An Al-for-Si substitution (Al_Si) in B20 CoSi was studied in r²SCAN (remark: not checked against measurements), where its lowest principal elastic dipole moment (positive sign: defect expands the lattice) equals 2.7 eV, its second-largest principal component of the elastic dipole tensor (positive if the defect expands the lattice) equals 2.7 eV and its P1 (elastic dipole principal values ordered P1 ≥ P2 ≥ P3, positive for dilatation of the crystal) equals 5.4 eV.
A Cr interstitial (Cr_i) in wurtzite GaN (space group P63mc) (in the lowest-energy configuration along its migration path) was studied in HSE06 (remark: the supercell may bias an open shell's anisotropy; not checked against measurements), where its lowest principal elastic dipole moment at charge +3 and EF = Ev (positive sign: defect expands the lattice) equals 5.7 eV, its middle of the three eigenvalues of the elastic dipole P, charge state q = +3, Fermi level pinned at the VBM, P > 0 for expansion equals 19.6 eV and its P_max(q = +3, EF = E_VBM), largest eigenvalue of the elastic dipole tensor (positive = expansion) equals 19.6 eV.
Within HSE06, a Cu-for-Hf substitution (Cu_Hf) in HfSiO4 (space group I41/amd) (ground-state configuration in each charge state) (remark: the supercell may bias an open shell's anisotropy; not checked against measurements) is found to have a lowest principal elastic dipole moment at charge -2 and EF = Ev (positive sign: defect expands the lattice) of -1.8 eV, a middle of the three eigenvalues of the elastic dipole P, charge state q = -2, Fermi level pinned at the VBM, P > 0 for expansion of -0.1 eV and a P_max(q = -2, EF = E_VBM), largest eigenvalue of the elastic dipole tensor (positive = expansion) of 10.4 eV.
Within DD-r²SCAN, the O–Ge complex (O_i–Ge_Zr) in monoclinic ZrO2 (space group P21/c) (ground-state configuration in each charge state) (remark: not checked against measurements) is found to have an algebraically smallest eigenvalue of Pij, the elastic dipole tensor, in the 0 charge state (positive if the crystal expands) of -0.2 eV, an intermediate principal elastic dipole component, charge 0 (sign convention: positive = expansive) of 13.5 eV and a largest eigenvalue of the defect force-dipole tensor at charge 0 (positive when the defect expands the lattice) of 15.4 eV.